{"compound": "Si(100)-(2×1) with the dangling bond of every dimer atom saturated by one H", "system": "Ni atom (in C5H5Ni; bonded to 5 C, and to 3 Si of the surface) of the adsorbed product of the step Si-H* + NiCp2 → Si-Ni(C5H5)* + CpH, adsorbate coverage of 0.85 per nm²", "method": "r2SCAN ΔSCF on r2SCAN+rVV10 geometries", "remark": "its lab check passed, but had no case like this; its calibration, in a metal, may not carry over; the product may have lower forms; less sure for a transition metal in a compound", "Ni 2p3/2 binding energy (referenced to the vacuum level of the adsorbate-free surface, calibrated to one measured line) [eV]": 858.15}
{"compound": "Mo_i in amorphous GeSe", "system": "defect charge +1, EF at mid-gap, mean over cells (lowest-energy site in each)", "method": "PBEsol on r2SCAN geometries", "remark": "not checked against measurements; a learned potential made the glass", "heat of solution relative to bulk Mo [eV]": 0.28, "dissolution energy with respect to a free Mo atom [eV]": -6.84}
{"compound": "wurtzite aluminium nitride", "system": "nearest-neighbor Sc_Al–Zr_Al pair, minimum-energy configuration at every charge state", "method": "HSE", "remark": "not checked against measurements", "lowest eigenvalue of the elastic dipole tensor in charge state -1, with the Fermi level at the VBM (positive for lattice expansion) [eV]": 6.6, "P2 (principal elastic dipole components ordered P1 ≤ P2 ≤ P3, positive = expansive), q = -1, EF = E_VBM [eV]": 32.7, "P1 in the -1 charge state for EF = Ev (elastic dipole principal values ordered P1 ≥ P2 ≥ P3, positive for dilatation of the crystal) [eV]": 32.7}
{"compound": "O2 adsorbed on Ru(0001) precovered with 1.3 hfac per nm²", "system": "1.59 nm² cell, hfac: hexafluoroacetylacetonate", "method": "rev-vdW-DF2", "remark": "an adsorbed state may be short-lived; it may split as it lands", "nearest surface Ru distance from adsorbate O [Å]": 1.94, "O–O bond distance in the adsorbate [Å]": 1.49}
{"compound": "aqueous species Cu(C3H4N2)3⁺", "system": "trigonal planar, singlet, ligand bound by 3 ring N, protonated at ring N ×3; ligand, in any protonation state: imidazole", "method": "B3LYP-D4/C-PCM with no outer waters", "length of the bond between Cu and the ring N of the ligand [Å]": 2.001}
{"compound": "amorphous oxide of In and Zn in the atomic ratio 5:1", "system": "In atom (bonded to 6 O; 3.83 Å from the defect) at an O vacancy (charge +2; the missing O was bonded to 2 In and 2 Zn; nearest metals Zn at 2.3 Å, In at 2.4 Å, In at 2.4 Å, Zn at 2.7 Å and In at 3.8 Å)", "method": "r²SCAN", "remark": "such values missed their lab check, which had only other elements; a learned potential made the glass", "¹¹⁵In C_Q [MHz]": 184, "asymmetry parameter η of the electric field gradient tensor": 0.78}
{"compound": "amorphous oxide of In and Zn in the atomic ratio 2:1", "system": "Zn atom (bonded to 4 O; to 5 O without the defect; 3.14 Å from the defect) at an O vacancy holding two H (charge 0; as two H on metals; the missing O was bonded to 2 In and 2 Zn; nearest metals Zn at 2.1 Å, In at 2.3 Å, In at 2.5 Å, In at 3.0 Å and Zn at 3.3 Å)", "method": "HSE06 on r2SCAN geometries", "remark": "such values missed their lab check; a learned potential made the glass; includes a lasting rearrangement of the glass", "⁶⁷Zn NQCC (C_Q) [MHz]": 21.7}
{"compound": "reaction [Mo(OH)4(H2O)2] + H4SiO4 ⇌ [Mo(H3SiO4)(OH)3(H2O)] + 2 H2O in aqueous solution", "system": "ligand, in any protonation state: silicate", "method": "ωB97M-V/C-PCM//B3LYP-D4 with no outer waters", "remark": "not checked against measurements, and ωB97M-V/SMD's mean absolute error on binding constants is 9.3 log units", "base-10 logarithm of the equilibrium constant at 25 °C": 3.8}
{"compound": "NaCl-type AlN with 12.5% Li and 12.5% Ta substitution on the cation sublattice", "system": "zero stress, one Al36Li6Ta6N48 special quasirandom structure (SQS)", "method": "r2SCAN+rVV10", "remark": "this method missed its lab check", "energy relative to the wurtzite phase [meV per formula unit]": 4.6}
{"compound": "zinc blende gallium monoarsenide", "system": "nearest-neighbor Ga_As–V_As pair, charge 0, spin 1/2, about C1 symmetry, nucleus: Ga with 4 Ga at 2.41 to 2.58 Å, part of the defect and with the most spin", "method": "r2SCAN on HSE06 geometries", "Voronoi spin population of the atom [electrons]": 0.222}
{"compound": "top-layer SnSSe (Se-Sn-S from the bottom) over bottom-layer GaSe, AbbA BcA stacking", "system": "anion positions in capital letters, lowest plane first, strained to remove the lattice mismatch", "method": "LDA", "remark": "not checked against measurements", "theoretical E_gap [eV]": 0.6}
{"compound": "the (20-25)[1-210] symmetric tilt grain boundary in hcp Ti", "method": "r²SCAN", "remark": "not checked against measurements", "work of separation of the perfect crystal along the grain boundary planes [J/m^2]": 4.18}